Calculated properties

At the GGA-PBEsol level, Li4NiPdAs4 (C2/m) shows a ΔE_f of -0.48 eV/atom.
According to DFT-LDA, SrFe2ZrO6 (P4/mmm, No. 123) (remark: doubtful: it includes the strain energy of another functional's geometry) has a ΔE_f of -2.36 eV/atom.
According to GGA-PBE, TaP (P-6m2, No. 187) has a ΔE_f of -0.95 eV/atom.
At the GGA-PBE level, ZnTiNSb (P3m1, No. 156) shows a ΔE_f of -0.17 eV/atom.
At the GGA-PBE level, Pr2NiB10 (Pbam, No. 55) shows a ΔE_f of -0.52 eV/atom.
At the GGA-PBEsol level, FePO4-II (FM state) shows a ΔE_f of -1.86 eV/atom. As measured, FePO4 (heterosite, Pnma) has a formation enthalpy of -299.6 kcal/mol.
According to DFT-LDA, Te3MoO12 (Pmm2) (remark: doubtful: it includes the strain energy of another functional's geometry) has a ΔE_f of -1.01 eV/atom.
According to GGA-PBEsol, VPtSi (F-43m, No. 216) (remark: doubtful: it includes the strain energy of another functional's geometry) has a ΔE_f of -0.46 eV/atom.
According to GGA-PBE, GaAlO3 (R3, No. 146) has a ΔE_f of -2.40 eV/atom.
According to r²SCAN, GaInPAs (R3m, No. 160) has a ΔE_f of -0.37 eV/atom.
According to MACE-MPA-0 (machine-learned potential), Os6Al2C (P4/mmm) has a ΔE_f of 0.26 eV/atom.
According to r²SCAN, Ni3Al4 (Cm, No. 8) (remark: doubtful: it includes the strain energy of another functional's geometry) has a ΔE_f of -0.45 eV/atom.
At the GGA-PBEsol level, La2SSe2 (P-6m2) shows a ΔE_f of -1.74 eV/atom.
According to DFT-LDA, CsRbAgInCl6 (F-43m) has a ΔE_f of -1.78 eV/atom.
According to PET-MAD-S 1.6 (machine-learned potential), PdSe2 (P6_3/mmc, No. 194) (remark: doubtful: it includes the strain energy of another functional's geometry) has a ΔE_f of 0.00 eV/atom.
At the PBE+U level, Cs3FeZn2F9 (P63/mmc) shows a ΔE_f of -2.78 eV/atom.
According to PET-OMAD-S+D3(BJ) (machine-learned potential), Al4SbAs3 (P-43m) has a ΔE_f of -0.25 eV/atom.
According to DFT-LDA, BaPbV2O6 (P-6m2, No. 187) (remark: doubtful: it includes the strain energy of another functional's geometry) has a ΔE_f of -2.64 eV/atom.
According to GGA-PBEsol, Ga5As3Sb2 (Imm2) (remark: doubtful: it includes the strain energy of another functional's geometry) has a ΔE_f of -0.21 eV/atom.
According to PET-OMat-S (machine-learned potential), RuTl3 (P4_2/mnm, No. 136) has a ΔE_f of 0.23 eV/atom.
According to DFT-LDA, Cs2PbPBr (Cmmm, No. 65) has a ΔE_f of -0.83 eV/atom.
At the SevenNet-0 (machine-learned potential) level, ZrNb2C3 (P-3m1) shows a ΔE_f of -0.66 eV/atom.
At the PET-MAD-S 1.6 (machine-learned potential) level, CdIn2Se4 (I-4m2, No. 119) shows a ΔE_f of -0.56 eV/atom.
According to GGA-PBEsol, TiCrN (P3m1, No. 156) has a ΔE_f of -1.01 eV/atom.